## low-density a-InGaZnO4 (ρ = 4.75 g/cm³), O atom (bonded to 1 In, 1 Ga and 1 Zn; 3.56 Å from the defect) at interstitial H (charge -1; as H on metal; nearest metals Ga at 1.6 Å, In at 2.6 Å, Zn at 2.7 Å, In at 3.4 Å and Ga at 3.6 Å)
HSE06 on r2SCAN geometries results
remark: such values missed their lab check; a learned potential made the glass; usually not the lowest form at this charge
oxygen-17 quadrupolar coupling C_Q: 6.41 MHz